{"compound": "Hg3CdSTe3", "space_group": "Amm2", "system": "-0.8% (001) biaxial strain", "method": "DFT-PBEsol", "energy relative to the unstrained cell [meV/atom]": 0.506, "mean in-plane stress, positive in tension [GPa]": -0.319}
{"compound": "L21 AlRu2Nb", "system": "under uniaxial strain of +1.5% in the [111] direction", "method": "SevenNet-0 (machine-learned potential)", "energy relative to the unstrained cell [meV/atom]": 0.277, "uniaxial stress, positive in tension [GPa]": 0.765}
{"compound": "Ba2Cu3AgO4", "space_group": "C2/m", "system": "+2% uniaxial strain along [010]", "method": "DFT-PBEsol", "energy relative to the unstrained cell [meV/atom]": 1.590, "uniaxial stress, positive in tension [GPa]": 1.512}
{"compound": "YBiO2I2", "space_group": "P4mm", "system": "+2% biaxial strain in the (001) plane", "method": "r2SCAN+D3(BJ)", "energy relative to the unstrained cell [meV/atom]": 8.118, "mean in-plane stress, positive in tension [GPa]": 2.631}
{"compound": "Al2NP", "space_group": "P3m1", "system": "-0.8% (11-20) biaxial strain", "method": "DFT-PBEsol", "energy relative to the unstrained cell [meV/atom]": 1.154, "mean in-plane stress, positive in tension [GPa]": -1.669}
{"compound": "Ga2In2BAs5", "space_group": "I-4m2", "system": "uniaxial strain ∥ [110]: +4.5%, transverse dimensions constant", "method": "DFT (LDA)", "energy relative to the unstrained cell [meV/atom]": 14.43, "uniaxial stress, positive in tension [GPa]": 4.547}
{"compound": "MoGeO2", "space_group": "C2/m", "system": "-2% (010) biaxial strain", "method": "DFT-HSE06", "remark": "doubtful", "energy relative to the unstrained cell [meV/atom]": 9.163}
{"compound": "AgLi2AsS4", "space_group": "I-42m", "system": "+3% (100) biaxial strain", "method": "DFT-PBEsol", "energy relative to the unstrained cell [meV/atom]": 4.167, "mean in-plane stress, positive in tension [GPa]": 1.103}
{"compound": "Cd3SnSe4", "space_group": "I-42m", "system": "-2% uniaxial strain along [100]", "method": "r2SCAN+D3(BJ)", "energy relative to the unstrained cell [meV/atom]": 0.536, "uniaxial stress, positive in tension [GPa]": -0.267}
{"compound": "Zn3Cd3S2Te4", "space_group": "P3m1", "system": "+1.12% [1-100]/[0001] shear strain", "method": "DFT-r2SCAN", "energy relative to the unstrained cell [meV/atom]": 0.167, "shear stress [GPa]": 0.168}
{"compound": "AlBNP", "space_group": "Pmc21", "system": "biaxially strained by +3% in the (100) plane, cell otherwise fixed", "method": "PET-OMat-S+D3(BJ) (machine-learned potential)", "energy relative to the unstrained cell [meV/atom]": 26.35, "mean in-plane stress, positive in tension [GPa]": 11.44}
{"compound": "fergusonite NbLaO4", "space_group": "C2/c", "system": "-2.4% (001) biaxial strain", "method": "DFT-PBEsol", "energy relative to the unstrained cell [meV/atom]": 8.401, "mean in-plane stress, positive in tension [GPa]": -4.334}
{"compound": "PdRb2H6", "space_group": "Fm-3m", "system": "uniaxial strain ∥ [110]: +1.6%, transverse dimensions constant", "method": "DFT-r2SCAN", "energy relative to the unstrained cell [meV/atom]": 0.339, "uniaxial stress, positive in tension [GPa]": 0.390}
{"compound": "cooperite (PtS)", "system": "-1.6% (110) biaxial strain", "method": "PET-OMat-S (machine-learned potential)", "energy relative to the unstrained cell [meV/atom]": 3.875, "mean in-plane stress, positive in tension [GPa]": -2.125}
{"compound": "AgCs2As", "space_group": "Cmcm", "system": "+4.5% (001) biaxial strain", "method": "DFT-r2SCAN", "energy relative to the unstrained cell [meV/atom]": 13.00, "mean in-plane stress, positive in tension [GPa]": 1.139}
{"compound": "ThNBr", "space_group": "P4/nmm", "system": "-0.5% (001) biaxial strain", "method": "r2SCAN+D3(BJ)", "energy relative to the unstrained cell [meV/atom]": 0.460, "mean in-plane stress, positive in tension [GPa]": -0.684}
{"compound": "WTe2", "space_group": "R3m", "system": "+3% biaxial strain in the (0001) plane", "method": "rev-vdW-DF2", "energy relative to the unstrained cell [meV/atom]": 19.38, "mean in-plane stress, positive in tension [GPa]": 4.026}
{"compound": "TeSe3O8", "space_group": "Ama2", "system": "under uniaxial strain of -2% in the [010] direction", "method": "rVV10", "energy relative to the unstrained cell [meV/atom]": 0.534, "uniaxial stress, positive in tension [GPa]": -0.564}
{"compound": "ZnCd4STe4", "space_group": "R3m", "system": "biaxially strained by -1.5% in the (11-20) plane, cell otherwise fixed", "method": "DFT-PBEsol", "energy relative to the unstrained cell [meV/atom]": 4.683, "mean in-plane stress, positive in tension [GPa]": -1.669}
{"compound": "Sc3Cu3SiSe8", "space_group": "P-4", "system": "-2.4% (001) biaxial strain", "method": "r2SCAN+SOC", "energy relative to the unstrained cell [meV/atom]": 2.797, "mean in-plane stress, positive in tension [GPa]": -0.775}
{"compound": "SnCa2Te3", "space_group": "Immm", "system": "under uniaxial strain of +2% in the [010] direction", "method": "DFT (LDA)", "energy relative to the unstrained cell [meV/atom]": 4.148, "uniaxial stress, positive in tension [GPa]": 2.080}
{"compound": "Al2GaN3", "space_group": "Imm2", "system": "under uniaxial strain of -0.75% in the [001] direction", "method": "DFT-r2SCAN", "energy relative to the unstrained cell [meV/atom]": 0.353, "uniaxial stress, positive in tension [GPa]": -1.409}
{"compound": "Bi2Pt2Pd", "space_group": "R-3m", "system": "biaxially strained by +2% in the (0001) plane, cell otherwise fixed", "method": "SevenNet-0 (machine-learned potential)", "energy relative to the unstrained cell [meV/atom]": 10.81, "mean in-plane stress, positive in tension [GPa]": 3.668}
{"compound": "AlK3P2", "space_group": "Ibam", "system": "+0.8% (001) biaxial strain", "method": "DFT-r2SCAN", "energy relative to the unstrained cell [meV/atom]": 0.534, "mean in-plane stress, positive in tension [GPa]": 0.365}
{"compound": "Fe2CrCSn", "space_group": "P4/mmm", "system": "under uniaxial strain of -1.5% in the [001] direction", "method": "PET-OMat-S (machine-learned potential)", "energy relative to the unstrained cell [meV/atom]": 2.728, "uniaxial stress, positive in tension [GPa]": -5.036}
{"compound": "NaCl-type SrO", "system": "-0.8% (001) biaxial strain", "method": "PET-OMat-S (machine-learned potential)", "energy relative to the unstrained cell [meV/atom]": 1.310, "mean in-plane stress, positive in tension [GPa]": -1.515}
{"compound": "GaAl3N4", "space_group": "P3m1", "system": "+1.2% uniaxial strain along [0001]", "method": "DFT-PBEsol", "energy relative to the unstrained cell [meV/atom]": 1.560, "uniaxial stress, positive in tension [GPa]": 4.022}
{"compound": "HfCdN2", "space_group": "R-3m", "system": "-1.6% (0001) biaxial strain", "method": "r2SCAN+SOC", "energy relative to the unstrained cell [meV/atom]": 9.507, "mean in-plane stress, positive in tension [GPa]": -7.681}
{"compound": "CsBrF2", "space_group": "Pnnm", "system": "biaxially strained by +1.5% in the (010) plane, cell otherwise fixed", "method": "SevenNet-0 (machine-learned potential)", "remark": "doubtful: it relaxed to a cell whose proportions differ from the given one's by over 8%", "energy relative to the unstrained cell [meV/atom]": 1.045, "mean in-plane stress, positive in tension [GPa]": 0.354}
{"compound": "LaBaNO", "space_group": "R3m", "system": "+1.5% (10-10) biaxial strain", "method": "MACE-MPA-0 (machine-learned potential)", "energy relative to the unstrained cell [meV/atom]": 4.319, "mean in-plane stress, positive in tension [GPa]": 2.207}
{"compound": "β-BeO", "system": "biaxially strained by +2.4% in the (100) plane, cell otherwise fixed", "method": "PBEsol+D3(BJ)", "energy relative to the unstrained cell [meV/atom]": 12.53, "mean in-plane stress, positive in tension [GPa]": 11.60}
{"compound": "B3N2P", "space_group": "I-4m2", "system": "+0.75% (110) biaxial strain", "method": "GFN1-xTB (tight binding)", "energy relative to the unstrained cell [meV/atom]": 1.563, "mean in-plane stress, positive in tension [GPa]": 4.245}